First-principles data

crystal; case; method; remark; result
unsupported 6-cation-layer (001) slab cleaved from ferroelectric o-HfO2 (Pca21); polar axis c, 1×2 cell, with 2 × (OH⁻ added on the positive face and H⁺ added on the negative face), doped with 2 Nd for Hf and 1 O vacancy per 52 Å² cell, dopants in the middle layers; PBEsol on r2SCAN+rVV10 geometries; "not checked against measurements; the doped film is only metastable; sensitive to the arrangement of H; its sign can depend on which middle layer the dopants took"; change in the vacuum level difference across the slab relative to the undoped slab (positively polarised face minus negatively polarised face) -1.40 eV
low-density amorphous InGaZnO4 (4.75 g/cm³); "Zn atom (bonded to 5 O; 3.70 Å from the defect) at an O vacancy (charge +2; the missing O was bonded to 1 In and 2 Ga; nearest metals In at 2.0 Å, Ga at 2.7 Å, Ga at 3.0 Å, Ga at 3.2 Å and Ga at 3.7 Å)"; LAK on r2SCAN geometries; "such values missed their lab check; a learned potential made the glass; includes a lasting rearrangement of the glass"; C_Q(⁶⁷Zn) 37.3 MHz
gadolinium-doped wurtzite Al0.83Sc0.17N (2.08% of cation sites); stress-free, one quasi-random Al39Sc8GdN48 cell, uniform polarization reversal through the layered hexagonal structure; HSE06 on r2SCAN+rVV10 geometries; 4f levels left out; calculated VBM–CBM gap (at the transition state) 3.49 eV
gaseous OsO3F2; name: difluorotrioxoosmium; B2GP-PLYP-D3(BJ)//ωB97X-D3(BJ); "not checked against measurements; spin-contaminated"; "vertical electron affinity 2.93 eV; adiabatic electron affinity EA_ad 3.13 eV"
pre-reaction complex for the gas-phase abstraction reaction RuOF4 + SiCl3 → RuOF3 + SiCl3F; doublet; ωB97M-V//ωB97X-D3(BJ); not checked against measurements; enthalpy change from the free reactants at 298 K -10.7 kJ mol⁻¹
amorphous SiO2 surface with OH at an areal density of 4.1 nm⁻²; "surface O atom (bonded to Si, and to Si of the adsorbate; 0.4 Å below the adsorbate-free surface's top heavy atom) beside the adsorbed product of the step O-SiHCl2* + H2O → O-SiHCl(OH)* + HCl (earlier: SiHCl3 binds at O-H and loses Cl as HCl), coverage 0.69 per nm²"; r2SCAN on r2SCAN+rVV10 geometries; "one small patch, and a learned potential made the glass; the surface is metastable, as it has a lower form; the product may have lower forms"; "net Bader charge of the oxygen atom in the ground state -1.62 e; final-state partial charge on O from Bader analysis, including the charge of the core hole -0.90 e"
fluorine-terminated silicon (111) with one Si-F bond per top-layer atom; etch step (*Si)3SiF + MeOH(g) → (*Si)3Si(OCH3) + HF(g) (MeOH replacing F), 1.15 nm² cell; HSE06-D3(BJ)//r2SCAN+rVV10; its k-points omit Γ, so the gap may be too wide; "calculated E_g of the thin slab before reaction, surface states included 1.74 eV; vacuum-referenced highest occupied eigenvalue of the slab prior to the step -7.18 eV; slab conduction band minimum (CBM) including surface states, relative to vacuum, before reaction -5.45 eV; calculated band gap of the thin slab at the transition state, including surface states 1.76 eV; calculated band gap E_g of the thin slab after reaction (surface states included, any gas-phase product removed) 1.73 eV; highest occupied orbital energy ε_HOMO of the slab relative to E_vac (post-step, any volatile product removed) -6.68 eV"
asymmetric 52.2° grain boundary (3 -4 0)/(2 -11 10) (Σ75) in bcc Mo; -; DFT-r2SCAN; -; "interfacial excess volume per unit area 0.23 Å; nearest-neighbor Mo-Mo distance (shortest) 2.39 Å"